formula	case	method	remark	result
amorphous oxide with a metal composition of In:Ga:Zn = 1:2:1	metal with a share of the trapped electrons at an O vacancy holding one H (charge -1; with two electrons trapped on metals)	LAK on r²SCAN geometries	such values missed their lab check, which had only other elements; a learned potential made the glass; some sites may ionize in a larger cell; some sites aren't minima in HSE06; some sites include a lasting rearrangement of the glass; most sites are probably less stable than at charge +1	site-averaged magnitude of C_Q for ¹¹⁵In coordinated to 5 O (3 sites) 157 MHz
non-crystalline In-Ga oxide of metal composition In:Ga = 2:1	metal with a share of the trapped electrons at an O vacancy (charge 0)	HSE06 on r²SCAN geometries	such values missed their lab check, which had only other elements; a learned potential made the glass; some sites may ionize in a larger cell; some sites aren't minima in HSE06; some sites include a lasting rearrangement of the glass	site-averaged magnitude of C_Q for ¹¹⁵In coordinated to 5 O (19 sites) 193 MHz
amorphous oxide with a metal composition of In:Ga:Zn = 3:1:1	metal atom (of those within 4 Å) whose 1s level changes most at interstitial H (charge +1)	r²SCAN	such values missed their lab check, which had only other elements; a learned potential made the glass; some sites aren't minima in HSE06; some sites include a lasting rearrangement of the glass	site-averaged magnitude of C_Q for ¹¹⁵In (22 sites with In in that position) 226 MHz; min. absolute ¹¹⁵In QCC (C_Q, 22 In sites) 146 MHz; largest absolute ¹¹⁵In quadrupole coupling constant C_Q among 22 sites where the atom is In 383 MHz; ¹¹⁵In C_Q magnitude std. dev. (1σ, 22 In sites) 64 MHz; site-averaged magnitude of C_Q for ¹¹⁵In coordinated to 5 O (8 sites) 244 MHz; site-averaged magnitude of C_Q for ¹¹⁵In coordinated to 6 O (13 sites) 209 MHz
amorphous oxide with a metal composition of In:Ga:Zn = 3:1:2	metal with a share of the trapped electrons at an O vacancy holding one H (charge -1; with two electrons trapped on metals)	HSE06 on r²SCAN geometries	such values missed their lab check, which had only other elements; a learned potential made the glass; most sites may ionize in a larger cell; some sites aren't minima in HSE06; some sites include a lasting rearrangement of the glass; most sites are probably less stable than at charge +1	mean magnitude of the nuclear quadrupole coupling constant C_Q of ¹¹⁵In over the 4 sites bonded to 4 O and 1 H 282 MHz; site-averaged magnitude of C_Q for ¹¹⁵In coordinated to 5 O (7 sites) 255 MHz